First-principles data

Formula, System, Method, Remark, Transition level above valence band of amorphous InGaZnO4 (+1/0) [eV]
O-vacancy defect near the interface of an amorphous SiO2 film on amorphous InGaZnO4 (model #2), "at a depth of 1.2 Å in amorphous InGaZnO4 from interface 1, with 1 In and 2 Zn nearest neighbors", HISS, one site in one model; a metastable level in HSE06; the glass itself may hold the carrier; the same calculation in HSE06 missed its lab check, 2.67